La2W3O12 (#15)
functional: HSE06 hybrid DFT
calculated direct gap Eg^dir: 5.43 eV

LuMoO4 (#15)
functional: r²SCANh
calculated direct gap Eg^dir: 1.19 eV
calculated Eg^SOC: 1.13 eV
density: 7.94 g/cm³
ΔE vs. competing phases: -10 meV atom⁻¹

tetragonal chalcocite (Cu2S)
functional: r2SCAN meta-GGA
calculated direct gap Eg^dir: 1.11 eV
expt.: Cu2S (γ (chalcocite), P21/c): smallest direct gap 1.83 eV (film, 300 K, transmission and reflection)

TiVMoSe4 (#8)
functional: HSE06 hybrid DFT
calculated direct gap Eg^dir: 0.39 eV

RbHfF5 (#14)
functional: HSE06 hybrid DFT
calculated direct gap Eg^dir: 9.13 eV
calculated Eg^SOC: 9.08 eV

Ag2ZnSnTeS3 (#1)
functional: HSE06 hybrid DFT
calculated direct gap Eg^dir: 1.45 eV
density: 5.11 g/cm³
ΔE vs. competing phases: 33 meV atom⁻¹

Ag2BeSiTe4 (#82)
functional: HSE06 hybrid DFT
calculated direct gap Eg^dir: 1.83 eV

Cu2InGaTeS3 (P1)
functional: HSE06 hybrid DFT
calculated direct gap Eg^dir: 1.39 eV

KAlF4 (#127)
functional: HSE06 hybrid DFT
calculated direct gap Eg^dir: 9.69 eV

Sc2S3 (#70)
functional: HSE06 hybrid DFT
calculated direct gap Eg^dir: 1.95 eV
expt.: band gap 2.8 eV

BaSr2Nb2O8 (#166)
functional: HSE06 hybrid DFT
calculated direct gap Eg^dir: 6.00 eV
density: 4.94 g/cm³
ΔE vs. competing phases: 41 meV atom⁻¹

Al4SiO8 (#2)
functional: HSE06 hybrid DFT
calculated direct gap Eg^dir: 6.43 eV
expt.: Al4SiO8 (mullite, Pbam): band gap 7.7 eV (single crystal, electron energy loss)